Crystal & Functional & Remark & Thermochemical threshold energy at 0 K [eV] \\
\hline
NH₂⁻ formation from InCl₂(NH₂) by gas-phase DEA with loss of neutral InCl₂ & ωB97M-V//ωB97X-D3(BJ) & not checked against measurements & 2.28 \\